Calculated properties

formula, symmetry, case, functional, remark, E_form [eV]
Sr2SiS4, Ama2, "neutral S vacancy (3-fold site), 28-atom cell, from the pure elements", PBEsol, -, 2.93
ordered Mg0.25Zn0.75Cu, P4/mmm, "neutral v_Zn (site 3 of 3), 32 atoms per supercell, pure elements as reference", vdW-DF-cx, doubtful: it includes the strain energy of another functional's geometry, 2.00
Ta3NbC, P-1, "neutral v_Ta (site 2 of 3), 30 atoms per supercell, pure elements as reference", r²SCAN+SOC, doubtful: it includes the strain energy of another functional's geometry, 4.27
Ta3Nb2Au, P4/mmm, "neutral Nb_Ta (next to 4 Au, 4 Nb and 6 Ta), 24 atoms per supercell, pure elements as reference", MACE-MPA-0 (machine-learned potential), -, -0.12
Ta3TiVC5, I4mm, "neutral C vacancy (next to 5 Ta and 1 Ti), 50-atom cell, from the pure elements", HSE06, doubtful: it includes the strain energy of another functional's geometry, 0.33
SrCaCu2P2, P-3m1, "neutral Ca_Cu, 24 atoms per supercell, pure elements as reference", PET-OMat-S (machine-learned potential), -, 1.46
In2Al3P2Sb3, Cm, "neutral In vacancy (next to 4 P), 30-atom cell, from the pure elements", MACE-MPA-0+D3(BJ) (machine-learned potential), -, 3.26
Mg3Zn4O7, R3, "neutral v_O (site 3 of 3), 28 atoms per supercell, pure elements as reference", r2SCAN, -, 5.24
CaSiF6, Fm-3m, "neutral v_Ca, 32 atoms per supercell, pure elements as reference", LDA, doubtful: it includes the strain energy of another functional's geometry, 15.11
NaSrAs, F-43m, "neutral Sr vacancy, 24-atom cell, from the pure elements", r2SCAN, -, 4.65
V12MnAl3, Pmmm, "neutral Va_V (site 2 of 5), 32 atoms per supercell, pure elements as reference", LDA, doubtful: it includes the strain energy of another functional's geometry, 2.44
Hf3Zr2SSe9, P3m1, "neutral Zr_Hf (site 1 of 3), 45 atoms per supercell, pure elements as reference", MACE-MPA-0+D3(BJ) (machine-learned potential), -, 0.12